Formula  Symmetry  Functional  Result
PbPaCl6  C2/m  r2SCAN+rVV10  modulus of the Pa atomic spin moment with SO coupling 0.86 μ_B; total spin magnetization with SOC 0.94 μB per formula unit
monoclinic TlNpS2Cl  P21/m, monoclinic  r2SCAN+rVV10  modulus of the Np atomic spin moment with SO coupling 2.72 μ_B
Y2NiIr3Ge4  P-4m2  r²SCAN  modulus of the Ni atomic spin moment with SO coupling 0.39 μ_B; total spin magnetization with SOC 0.52 μB per formula unit
orthorhombic Sc2HfCo  Cmcm, orthorhombic  r²SCAN  modulus of the Co atomic spin moment with SO coupling 0.50 μ_B
cubic ZrNi4Au  F-43m, cubic  r²SCAN  modulus of the Ni atomic spin moment with SO coupling 0.26 μ_B; total spin magnetization with SOC 0.79 μB per formula unit
Fr2RbMnO4  Imm2  r2SCAN+U  modulus of the Mn atomic spin moment with SO coupling 1.55 μ_B
orthorhombic Y2BiNpO8  Cmmm, orthorhombic  r²SCAN  modulus of the Np atomic spin moment with SO coupling 1.00 μ_B
trigonal YNiPuO6  P-31c, trigonal  r2SCAN+U  modulus of the Ni atomic spin moment with SO coupling 1.67 μ_B; modulus of the Pu atomic spin moment with SO coupling 1.15 μ_B
monoclinic Li2Pb3PuS6  C2/m, monoclinic  r²SCAN  modulus of the Pu atomic spin moment with SO coupling 3.86 μ_B
CoRh2Ir  I4/mmm  r²SCAN  modulus of the Co atomic spin moment with SO coupling 2.10 μ_B
tetragonal CrPt9Zn2  P4/mmm, tetragonal  r²SCAN  modulus of the Cr atomic spin moment with SO coupling 2.96 μ_B
trigonal CoRhIr  P3m1, trigonal  r²SCAN  modulus of the Co atomic spin moment with SO coupling 2.09 μ_B; modulus of the Rh atomic spin moment with SO coupling 0.46 μ_B; modulus of the Ir atomic spin moment with SO coupling 0.23 μ_B